First-principles data

* Tutton salt K2Zn(SeO4)2·6H2O: r2SCAN meta-GGA electron effective mass 0.61 electron masses